Relaxed structures from a DFT study of Zn on Hf's site near the interface of amorphous HfO2 on amorphous InGaZn4O7

They can include metastable forms and reference structures, such as a clean host or a free molecule. Learned potentials proposed many of the starting structures, and made any amorphous part.

A periodic cell (Ga11Hf39In11O157Zn45, charge +3, net moment 1 μB), relaxed in r2SCAN:
263
Lattice="11 0 0 0 11 0 0 0 26.5684" pbc="T T T"
O 4.457 8.623 0.22
O 10.973 7.124 0.576
O 2.953 6.502 0.681
In 1.396 2.506 0.84
O 6.591 8.836 0.906
O 9.628 9.467 0.881
Zn 0.093 10.761 1.01
Zn 7.342 7.031 1.134
O 6.146 5.515 1.333
O 1.86 9.953 1.341
Zn 5.898 1.789 1.457
O 1.291 4.471 1.481
Zn 2.795 8.326 1.526
O 5.191 10.979 1.467
In 7.897 10.454 1.611
O 10.804 1.538 2.002
Zn 4.404 5.981 2.017
Zn 3.31 0.069 2.055
Zn 10.152 7.905 2.197
O 7.749 1.415 2.297
O 2.585 1.831 2.453
O 5.32 3.246 2.526
Zn 5.403 9.168 2.616
O 8.852 4.101 2.677
Zn 6.88 4.326 2.724
Ga 9.255 2.336 2.769
O 8.396 7.253 2.773
O 4.175 7.756 2.905
Zn 1.43 5.158 3.235
O 3.42 5.381 3.633
O 7.009 9.93 3.553
Zn 0.946 1.821 3.693
In 3.682 3.188 3.736
O 0.081 6.5 3.65
O 10.24 9.165 3.9
O 4.008 10.52 3.916
In 9.008 5.7 4.121
Zn 5.776 0.26 4.383
O 1.672 3.499 4.439
O 9.931 1.861 4.502
Zn 8.203 8.709 4.489
O 7.049 4.878 4.619
O 2.16 8.349 4.556
Ga 3.564 6.998 4.661
Zn 10.144 10.931 4.706
Ga 0.378 7.946 4.772
O 5.011 2.056 5.006
O 1.277 0.295 5.064
Ga 2.744 10.026 5.115
Zn 6.346 3.36 5.495
O 8.251 7.19 5.662
O 5.026 7.377 5.723
Zn 1.023 4.684 5.917
O 10.025 4.958 5.855
Zn 9.548 3.064 6.095
Zn 6.501 6.143 6.103
O 8.866 10.37 6.065
O 2.374 6.1 6.243
O 6 10.855 6.368
Ga 1.173 1.361 6.612
O 0.071 7.927 6.578
O 7.752 2.423 6.719
Zn 5.352 8.984 6.747
Zn 4.674 1.326 6.768
O 3.309 9.521 6.836
Ga 7.69 0.508 6.909
O 0.44 2.998 6.93
O 5.322 4.488 6.876
In 9.437 6.567 7.322
Zn 10.186 9.573 7.339
O 2.845 1.156 7.366
Zn 3.696 5.308 7.481
Zn 1.974 7.668 7.543
O 0.075 0.318 7.678
O 7.583 5.558 7.972
In 6.567 3.68 8.424
O 6.335 8.362 8.371
Ga 2.675 10.481 8.41
O 5.21 2.037 8.521
O 7.718 0.288 8.725
Zn 0.621 3.882 8.721
O 10.642 5.549 8.726
O 9.385 8.405 8.729
O 3.476 6.915 8.841
O 1.471 9.117 8.804
O 2.585 4.172 8.88
Zn 3.3 2.388 9.192
Ga 0.236 0.935 9.419
Zn 4.615 8.37 9.458
O 4.213 10.28 9.548
Zn 5.796 0.533 9.556
In 6.709 6.493 9.627
O 2.049 0.801 9.787
In 7.715 9.362 9.793
O 10.71 2.599 9.874
O 5.329 4.917 10.025
In 10.929 8.936 10.244
Zn 8.299 1.395 10.404
O 7.364 3.143 10.408
In 3.271 5.518 10.438
O 10.121 10.876 10.375
Ga 10.274 5.909 10.463
O 8.418 6.132 10.875
O 6.017 8.05 10.899
O 0.559 7.114 10.997
O 6.933 0.016 11.07
O 4.011 2.167 11.07
In 3.341 0.04 11.43
Zn 5.576 3.39 11.357
O 8.94 8.875 11.501
Zn 8.415 4.285 11.649
O 10.427 4.565 11.747
Zn 10.822 2.638 11.836
O 1.629 9.837 11.874
O 2.301 4.595 12.111
O 3.707 6.924 12.092
Zn 2.049 7.975 12.092
Zn 9.405 10.638 12.224
O 9.116 1.622 12.273
Zn 2.781 2.711 12.504
Zn 8.25 7.389 12.518
Ga 5.128 8.024 12.627
O 4.714 9.876 12.589
Zn 6.445 10.822 12.917
O 5.146 4.063 13.148
Zn 0.548 5.516 13.071
O 1.015 1.844 13.171
O 3.679 1.014 13.441
O 6.508 7.056 13.448
Zn 1.061 10.847 13.546
O 8.19 4.137 13.58
Zn 3.538 5.275 13.552
O 6.568 1.65 13.745
O 1.336 7.216 13.699
Ga 8.304 2.304 13.833
O 9.511 6.673 13.836
O 10.233 10.044 13.882
Zn 6.489 5.102 14.031
Zn 10.663 8.157 14.256
O 7.196 9.626 14.272
O 3.026 3.213 14.452
Zn 4.073 10.345 14.601
Hf 4.902 2.323 14.708
O 10.984 4.37 14.689
O 4.504 8.355 14.661
O 2.129 9.972 14.923
O 9.341 1.536 15.144
Hf 1.172 2.845 15.113
O 3.15 5.95 15.336
Hf 9.298 5.338 15.365
Hf 2.478 7.899 15.378
Hf 8.767 10.364 15.371
Hf 6.556 7.9 15.502
O 7.3 5.955 15.655
O 4.808 0.721 15.96
O 5.258 3.856 15.963
O 0.515 7.913 16.053
O 8.54 8.4 16.081
O 8.272 3.795 16.233
O 0.838 1.431 16.411
O 7.559 0.485 16.535
O 10.312 10.124 16.707
O 1.966 3.657 16.85
Zn 1.329 10.433 16.812
Hf 3.558 4.894 17.037
O 5.321 6.51 16.996
O 5.881 9.097 16.981
Hf 8.798 2.073 17.163
O 9.794 6.011 17.2
O 2.885 8.641 17.177
Hf 6.672 4.708 17.4
Hf 10.149 8.033 17.513
Hf 5.864 0.062 17.669
O 10.259 3.431 18.133
O 2.137 0.636 18.155
Hf 4.465 7.938 18.161
O 10.114 0.892 18.29
O 7.29 2.813 18.285
Hf 0.987 2.348 18.381
O 3.024 6.227 18.43
O 4.931 4.226 18.459
O 7.678 5.8 18.817
O 0.079 9.317 18.842
O 8.599 8.583 18.853
O 4.728 9.87 18.948
O 7.45 0.189 19.014
O 5.109 1.475 19.196
Hf 9.595 5.109 19.232
O 0.278 6.748 19.306
O 2.284 3.733 19.354
Hf 9.319 10.46 19.614
O 5.599 7.367 19.831
Hf 4.187 3.217 20.055
Hf 1.851 5.638 20.117
Hf 7.208 1.94 20.247
Hf 7.628 7.574 20.258
O 0.612 1.935 20.433
O 8.628 3.616 20.397
Hf 1.061 8.773 20.433
O 2.376 10.331 20.496
Hf 4.364 10.948 20.553
O 2.712 7.551 20.728
O 8.977 1.101 20.789
O 10.946 4.631 20.778
O 8.991 6.35 20.989
O 5.913 3.356 21.102
O 10.876 10.34 21.134
O 3.355 1.644 21.183
O 3.641 5.024 21.198
O 8.372 9.447 21.296
O 6.178 0.478 21.424
Hf 10.028 2.7 21.528
Hf 4.683 7.319 21.655
Hf 1.568 0.724 21.791
O 4.697 9.401 21.881
O 10.971 7.936 22.087
O 6.703 7.939 22.152
O 1.414 5.887 22.355
Hf 10.252 5.846 22.499
O 7.902 2.478 22.735
O 5.804 5.836 22.664
Hf 6.602 9.976 22.67
O 10.861 1.179 22.948
Hf 6.555 3.999 22.931
Hf 9.906 9.777 22.871
O 1.823 3.248 22.993
O 1.646 9.689 22.997
Hf 3.025 4.704 23.147
O 10.348 3.886 23.204
O 3.596 7.153 23.382
O 8.297 5.378 23.543
Hf 1.582 7.684 23.456
O 4.664 3.456 23.63
O 8.296 10.801 23.565
O 2.377 0.961 23.771
O 8.869 8.159 23.776
Hf 7.113 7.034 24.083
O 5.74 0.578 24.233
Hf 0.583 2.466 24.462
O 0.028 6.696 24.525
O 6.041 8.848 24.5
Hf 7.78 1.424 24.631
Hf 4.022 1.857 24.772
O 10.806 9.615 24.768
Zn 9.15 4.066 24.875
O 2.532 5.605 24.932
O 7.146 3.482 25.015
Hf 1.838 10.411 25.008
O 9.537 2.115 25.137
O 5.621 6.086 25.279
O 2.277 8.415 25.264
Hf 3.929 7.104 25.491
O 2.459 2.845 25.633
O 0.027 4.07 25.744
Hf 9.849 8.049 25.668
O 3.675 0.021 25.752
O 8.166 6.996 25.937
O 0.789 0.87 26.021
Hf 5.563 10.218 25.991
O 7.329 0.263 26.293
O 5.224 2.581 26.336
Zn 5.933 4.406 26.289
Hf 1.102 5.635 26.418

A periodic cell (Ga11Hf39In11O157Zn45, charge +1, net moment 1 μB), relaxed in r2SCAN:
263
Lattice="11 0 0 0 11 0 0 0 26.5684" pbc="T T T"
O 4.446 8.617 0.213
O 10.976 7.126 0.574
O 2.955 6.483 0.667
In 1.441 2.485 0.836
O 6.613 8.83 0.887
O 9.633 9.473 0.871
Zn 0.124 10.744 1.015
Zn 7.339 7.012 1.116
O 6.155 5.486 1.324
Zn 5.865 1.788 1.449
O 1.298 4.453 1.47
Zn 2.798 8.304 1.516
O 1.842 9.921 1.494
O 5.194 10.95 1.493
In 7.894 10.466 1.586
O 10.836 1.532 2.007
Zn 4.415 5.965 1.997
Zn 3.321 0.043 2.094
Zn 10.156 7.91 2.187
O 7.768 1.414 2.3
O 2.612 1.823 2.461
O 5.371 3.22 2.602
Zn 5.424 9.151 2.594
O 8.889 4.092 2.675
Zn 6.915 4.318 2.711
Ga 9.28 2.323 2.762
O 8.406 7.236 2.762
O 4.197 7.74 2.897
Zn 1.443 5.141 3.222
O 7.027 9.918 3.543
O 3.427 5.373 3.622
O 0.099 6.488 3.648
Zn 0.966 1.805 3.697
In 3.704 3.181 3.75
O 10.251 9.151 3.899
O 4.024 10.507 3.949
In 9.032 5.69 4.116
Zn 5.796 0.246 4.378
O 1.689 3.489 4.439
O 9.951 1.849 4.503
Zn 8.213 8.691 4.47
O 7.085 4.861 4.623
Ga 3.584 6.987 4.647
O 2.179 8.334 4.565
Zn 10.152 10.918 4.709
Ga 0.394 7.935 4.767
O 5.014 2.03 5.03
O 1.287 0.279 5.079
Ga 2.754 10.009 5.135
Zn 6.354 3.342 5.472
O 8.276 7.183 5.654
O 5.046 7.36 5.711
Zn 1.044 4.673 5.918
O 10.047 4.947 5.854
Zn 9.564 3.053 6.093
Zn 6.523 6.126 6.095
O 8.889 10.359 6.076
O 2.392 6.087 6.243
O 6.022 10.827 6.36
Ga 1.183 1.342 6.63
O 0.09 7.92 6.574
O 7.77 2.404 6.713
Zn 5.364 8.964 6.745
Zn 4.687 1.282 6.777
Ga 7.702 0.488 6.921
O 0.459 2.988 6.929
O 5.339 4.479 6.862
O 3.314 9.494 6.855
In 9.46 6.562 7.32
O 2.855 1.129 7.379
Zn 10.209 9.565 7.359
Zn 3.717 5.298 7.483
Zn 1.998 7.668 7.544
O 0.069 0.323 7.697
O 7.611 5.533 7.948
O 6.349 8.341 8.349
In 6.584 3.654 8.406
Ga 2.688 10.464 8.445
O 5.239 2.013 8.502
O 7.721 0.268 8.735
Zn 0.645 3.872 8.725
O 10.661 5.537 8.723
O 9.397 8.392 8.736
O 3.491 6.91 8.837
O 1.457 9.113 8.802
O 2.607 4.158 8.867
Zn 3.322 2.372 9.198
Ga 0.254 0.927 9.443
Zn 4.644 8.36 9.467
Zn 5.793 0.54 9.604
In 6.733 6.464 9.599
O 4.227 10.264 9.558
O 2.063 0.784 9.807
In 7.713 9.345 9.8
O 10.739 2.599 9.884
O 5.342 4.898 9.992
In 10.935 8.939 10.275
Zn 8.31 1.379 10.416
O 7.385 3.133 10.392
In 3.286 5.507 10.437
O 10.119 10.882 10.39
Ga 10.288 5.9 10.462
O 8.433 6.117 10.86
O 6.073 8.005 10.872
O 4.054 2.142 11.036
O 0.572 7.107 10.994
O 6.954 0.006 11.093
Zn 5.585 3.373 11.341
In 3.374 0.04 11.49
O 8.954 8.864 11.503
Zn 8.421 4.276 11.652
O 10.429 4.562 11.749
Zn 10.829 2.64 11.853
O 1.623 9.835 11.871
O 2.29 4.603 12.089
O 3.72 6.92 12.065
Zn 2.075 7.98 12.091
Zn 9.376 10.634 12.244
O 9.122 1.626 12.287
Zn 2.779 2.696 12.489
Zn 8.242 7.377 12.51
O 4.735 9.807 12.527
Ga 5.145 8.007 12.6
Zn 6.388 10.816 12.941
O 5.146 4.057 13.115
Zn 0.571 5.526 13.06
O 1.017 1.84 13.18
O 3.748 1.022 13.446
O 6.508 7.049 13.443
Zn 1.052 10.851 13.546
O 8.18 4.13 13.577
Zn 3.521 5.235 13.557
O 1.34 7.238 13.694
O 6.574 1.644 13.76
O 9.513 6.672 13.819
Ga 8.304 2.296 13.854
O 10.226 10.04 13.892
Zn 6.457 5.082 14.053
Zn 10.662 8.15 14.273
O 7.203 9.631 14.282
O 3.018 3.291 14.476
Zn 4.06 10.379 14.642
Hf 4.867 2.299 14.674
O 10.986 4.377 14.669
O 4.51 8.369 14.684
O 2.108 9.982 14.926
Hf 1.197 2.871 15.11
O 9.341 1.525 15.162
Hf 9.278 5.323 15.332
O 3.144 5.979 15.322
Hf 2.49 7.927 15.372
Hf 8.772 10.341 15.398
Hf 6.534 7.905 15.504
O 7.29 5.957 15.642
O 5.256 3.895 15.925
O 4.809 0.776 16.024
O 0.516 7.894 16.063
O 8.541 8.39 16.087
O 8.253 3.777 16.212
O 0.872 1.439 16.404
O 7.564 0.467 16.553
O 10.337 10.096 16.739
Zn 1.341 10.453 16.805
O 1.929 3.691 16.88
Hf 3.549 4.899 16.993
O 5.317 6.534 16.988
O 5.882 9.108 16.998
Hf 8.784 2.069 17.176
O 9.752 5.991 17.159
O 2.879 8.668 17.179
Hf 6.659 4.707 17.38
Hf 10.169 7.994 17.537
Hf 5.863 0.076 17.683
O 10.237 3.419 18.128
O 2.127 0.653 18.168
Hf 4.455 7.95 18.162
O 10.12 0.875 18.275
O 7.284 2.832 18.293
Hf 0.983 2.367 18.375
O 4.915 4.235 18.431
O 3.018 6.228 18.408
O 7.659 5.815 18.798
O 8.587 8.602 18.838
O 0.079 9.255 18.913
O 7.451 0.214 19.032
O 4.715 9.887 18.963
O 5.116 1.495 19.212
Hf 9.578 5.114 19.205
O 0.219 6.644 19.198
O 2.268 3.745 19.374
Hf 9.32 10.469 19.616
O 5.579 7.373 19.831
Hf 4.189 3.252 20.048
Hf 1.825 5.655 20.08
Hf 7.614 7.596 20.24
Hf 7.204 1.962 20.279
O 0.594 1.972 20.429
O 8.613 3.636 20.404
Hf 1.1 8.866 20.517
O 2.377 10.417 20.513
Hf 4.371 10.984 20.563
O 2.694 7.566 20.698
O 8.983 1.12 20.78
O 10.916 4.643 20.787
O 8.992 6.385 20.941
O 5.901 3.395 21.104
O 3.371 1.696 21.185
O 3.613 5.038 21.205
O 10.867 10.397 21.152
O 8.368 9.462 21.295
O 6.174 0.496 21.443
Hf 10.008 2.727 21.534
Hf 4.668 7.325 21.663
Hf 1.573 0.823 21.805
O 4.69 9.416 21.872
O 6.693 7.949 22.146
O 10.947 7.955 22.095
O 1.391 5.9 22.345
Hf 10.213 5.856 22.47
O 7.866 2.484 22.695
O 5.764 5.856 22.68
Hf 6.586 9.985 22.685
O 1.743 3.207 22.916
Hf 9.878 9.832 22.874
O 10.842 1.18 22.959
Hf 6.547 4.027 22.953
O 1.668 9.664 22.957
Hf 2.952 4.657 23.124
O 10.299 3.902 23.221
O 3.574 7.203 23.381
O 8.283 5.457 23.455
Hf 1.548 7.674 23.475
O 4.625 3.469 23.636
O 8.268 10.845 23.555
O 2.388 0.968 23.763
O 8.823 8.232 23.809
Hf 7.1 7.042 24.08
O 5.707 0.583 24.244
Hf 0.513 2.477 24.479
O 10.987 6.703 24.527
O 6.013 8.861 24.499
Hf 7.768 1.486 24.63
O 10.816 9.619 24.745
Hf 4.037 1.889 24.84
Zn 9.119 4.125 24.908
O 2.484 5.633 24.891
O 7.167 3.544 24.974
Hf 1.84 10.422 24.954
O 9.535 2.069 25.14
O 5.609 6.101 25.293
O 2.255 8.43 25.279
Hf 3.917 7.108 25.471
O 2.371 2.898 25.573
Hf 9.838 8.062 25.659
O 3.644 0.014 25.779
O 10.958 4.101 25.756
O 8.181 6.964 25.928
O 0.813 0.847 26.039
Hf 5.543 10.23 25.988
O 7.297 0.295 26.291
Zn 5.905 4.354 26.269
O 5.089 2.565 26.388
Hf 1.082 5.625 26.409

A periodic cell (Ga11Hf39In11O157Zn45, charge +2), relaxed in r2SCAN:
263
Lattice="11 0 0 0 11 0 0 0 26.5684" pbc="T T T"
O 4.362 8.549 0.134
O 10.93 7.076 0.541
O 2.913 6.424 0.653
In 1.513 2.46 0.799
O 9.713 9.464 0.843
O 6.744 8.929 0.933
Zn 0.168 10.745 1.037
Zn 7.326 7.075 1.129
O 6.163 5.512 1.306
Zn 5.883 1.754 1.435
O 1.285 4.412 1.448
Zn 2.846 8.324 1.469
O 1.843 9.915 1.537
O 5.156 10.941 1.519
In 7.983 10.473 1.572
O 10.877 1.542 1.979
Zn 4.421 5.987 1.972
Zn 3.316 0.014 2.168
Zn 10.175 7.908 2.175
O 7.811 1.417 2.259
O 2.64 1.83 2.448
Zn 5.53 9.116 2.549
O 5.408 3.211 2.576
O 8.91 4.101 2.648
Ga 9.314 2.334 2.727
Zn 6.937 4.332 2.682
O 8.43 7.236 2.776
O 4.229 7.767 2.875
Zn 1.469 5.136 3.192
O 3.446 5.389 3.603
O 0.13 6.492 3.629
O 7.056 9.943 3.578
Zn 0.989 1.815 3.684
In 3.74 3.188 3.729
O 10.261 9.154 3.898
O 4.015 10.55 4.01
In 9.061 5.684 4.1
Zn 5.807 0.233 4.381
O 1.722 3.494 4.427
Zn 8.219 8.664 4.435
O 9.971 1.861 4.476
O 7.109 4.862 4.603
Ga 3.613 7.014 4.611
O 2.197 8.338 4.582
Zn 10.151 10.925 4.696
Ga 0.411 7.939 4.755
O 5.041 2.047 5.027
O 1.285 0.286 5.088
Ga 2.75 10.016 5.164
Zn 6.379 3.351 5.458
O 8.287 7.181 5.661
O 5.059 7.371 5.703
O 10.073 4.949 5.843
Zn 1.072 4.672 5.899
Zn 9.584 3.054 6.067
Zn 6.541 6.134 6.059
O 8.924 10.395 6.104
O 2.404 6.086 6.25
O 6.034 10.841 6.385
Ga 1.196 1.344 6.633
O 0.101 7.926 6.568
O 7.793 2.419 6.721
Zn 5.396 8.978 6.714
Zn 4.695 1.295 6.763
Ga 7.717 0.503 6.927
O 0.472 2.988 6.926
O 5.381 4.509 6.867
O 3.319 9.489 6.882
In 9.488 6.557 7.303
O 2.871 1.138 7.396
Zn 10.22 9.565 7.353
Zn 3.739 5.303 7.462
Zn 2.016 7.67 7.523
O 0.125 0.301 7.725
O 7.664 5.518 7.972
O 6.381 8.351 8.339
In 6.627 3.651 8.39
O 5.263 2.03 8.493
Ga 2.688 10.465 8.452
O 7.735 0.281 8.748
Zn 0.668 3.886 8.707
O 10.694 5.559 8.728
O 3.519 6.91 8.838
O 9.424 8.403 8.763
O 1.492 9.086 8.83
O 2.628 4.169 8.869
Zn 3.341 2.378 9.172
Zn 4.656 8.377 9.406
Ga 0.269 0.938 9.454
Zn 5.805 0.548 9.584
In 6.745 6.476 9.571
O 4.239 10.273 9.576
O 2.076 0.783 9.828
In 7.742 9.359 9.798
O 10.761 2.616 9.882
O 5.363 4.921 10.028
In 10.963 8.954 10.279
Zn 8.317 1.369 10.428
O 7.394 3.125 10.406
In 3.306 5.52 10.429
O 10.13 10.907 10.42
Ga 10.286 5.91 10.454
O 6.068 8.019 10.845
O 8.435 6.135 10.872
O 4.063 2.161 11.015
O 6.947 0.006 11.1
O 0.543 7.11 11.065
Zn 5.583 3.382 11.332
In 3.381 0.033 11.478
O 8.966 8.9 11.539
Zn 8.418 4.278 11.629
Zn 10.822 2.648 11.836
O 10.416 4.571 11.757
O 1.606 9.822 11.848
O 2.291 4.617 12.084
O 3.7 6.927 12.127
Zn 2.039 7.976 12.146
O 9.126 1.632 12.319
Zn 9.421 10.647 12.28
Zn 2.774 2.703 12.437
Zn 8.281 7.385 12.496
Ga 5.173 8 12.528
O 4.734 9.8 12.596
Zn 6.396 10.839 12.936
Zn 0.594 5.539 13.02
O 5.151 4.063 13.143
O 1.006 1.814 13.166
O 3.764 1.073 13.398
O 6.536 7.089 13.422
Zn 1.062 10.823 13.533
O 8.181 4.146 13.581
Zn 3.515 5.229 13.568
O 6.577 1.657 13.778
O 1.281 7.235 13.778
Ga 8.306 2.304 13.867
O 9.496 6.719 13.884
Zn 6.46 5.143 14.014
O 10.206 10.108 14.008
Zn 10.621 8.202 14.386
O 7.184 9.674 14.363
O 2.962 3.295 14.453
O 10.993 4.342 14.629
Zn 4.086 10.4 14.58
Hf 4.849 2.321 14.659
O 2.217 9.883 14.733
O 4.573 8.312 14.755
Hf 1.167 2.828 15.05
O 9.373 1.587 15.215
Hf 9.254 5.27 15.259
O 3.108 5.954 15.347
Hf 2.558 7.942 15.298
Hf 8.707 10.424 15.446
Hf 6.51 7.94 15.499
O 7.297 6.013 15.639
O 4.713 0.766 15.999
O 5.178 3.892 15.96
O 8.159 3.784 16.215
O 0.547 8.263 16.172
O 8.724 8.538 16.174
O 7.379 0.63 16.431
O 0.791 1.275 16.371
O 1.889 3.59 16.845
Hf 3.478 4.882 17.027
O 5.304 6.522 16.996
O 9.825 5.922 17.07
O 2.972 8.667 17.138
O 5.96 9.097 17.059
Hf 8.618 2.105 17.194
Zn 1.463 9.883 17.226
O 1.783 0.81 17.372
Hf 6.598 4.755 17.374
O 9.773 10.591 17.368
Hf 5.775 0.101 17.649
Hf 10.199 7.826 17.614
O 10.19 3.348 18.134
O 10.069 0.812 18.166
Hf 4.486 7.904 18.196
O 7.214 2.916 18.348
Hf 0.94 2.451 18.409
O 2.978 6.254 18.428
O 4.868 4.285 18.454
O 0.381 9.183 18.745
O 7.668 5.838 18.758
O 7.423 0.273 18.942
O 8.74 8.481 18.932
O 4.63 9.899 18.929
O 5.041 1.495 19.165
O 0.133 6.568 19.19
O 2.235 3.768 19.325
Hf 9.514 5.063 19.251
Hf 9.196 10.436 19.595
O 5.572 7.37 19.853
Hf 4.18 3.276 20.068
Hf 1.758 5.634 20.152
Hf 7.169 1.974 20.324
Hf 7.597 7.578 20.317
O 0.558 1.924 20.351
O 8.589 3.627 20.418
O 2.335 10.474 20.468
Hf 1.11 8.895 20.558
Hf 4.348 10.982 20.559
O 8.955 1.125 20.723
O 10.893 4.589 20.779
O 2.632 7.533 20.762
O 8.924 6.313 20.986
O 5.874 3.412 21.099
O 10.746 10.332 21.052
O 3.35 1.714 21.151
O 3.529 4.968 21.249
O 8.242 9.463 21.228
O 6.141 0.497 21.416
Hf 9.985 2.701 21.547
Hf 4.642 7.292 21.705
Hf 1.57 0.851 21.828
O 4.656 9.411 21.847
O 10.918 7.893 22.047
O 6.649 7.94 22.186
O 1.346 5.81 22.353
O 7.815 2.471 22.643
O 5.75 5.824 22.63
Hf 10.14 5.842 22.552
Hf 6.52 9.987 22.719
O 1.619 3.048 22.808
O 10.8 1.122 22.925
O 1.571 9.632 22.871
Hf 9.861 9.793 22.864
Hf 6.502 4.007 22.992
O 10.238 3.871 23.225
Hf 2.833 4.497 23.162
O 3.568 7.259 23.394
Hf 1.528 7.614 23.438
O 8.236 5.42 23.506
O 8.247 10.822 23.513
O 4.568 3.411 23.604
O 2.457 0.868 23.707
O 8.826 8.19 23.757
Hf 7.066 7.034 24.117
O 5.691 0.545 24.21
Hf 0.427 2.425 24.501
O 10.929 6.672 24.479
O 6.038 8.856 24.511
Hf 7.718 1.426 24.641
O 10.766 9.64 24.711
Hf 4.061 1.802 24.846
O 2.406 5.616 24.828
Zn 9.065 4.087 24.947
Hf 1.833 10.378 24.927
O 7.124 3.483 24.98
O 9.496 2.019 25.137
O 5.567 6.051 25.25
O 2.121 8.374 25.241
O 2.336 2.893 25.448
Hf 3.873 7.091 25.485
O 10.918 4.067 25.738
Hf 9.828 8.065 25.653
O 3.624 10.968 25.778
O 8.16 6.992 25.918
O 0.828 0.83 25.998
Hf 5.524 10.117 26.097
O 7.261 0.315 26.289
Zn 5.866 4.342 26.289
O 5.035 2.558 26.395
Hf 1.056 5.594 26.404
